DFT results

Within LDA, TiO2:Al (rutile, 2 Al_Ti + 1 V_O in 8 f.u.) ((110) layer lattice-matched by strain to IrO2, lowest in energy of the arrangements tried, Cm space group) (remark: not checked against measurements; the film keeps a shear from its dopants' order) is found to have an in-plane misfit strain from the basal lattice constant (tensile positive) of -1.42 % and an in-plane strain imposed via lattice parameter c (positive = tensile) of 7.26 %.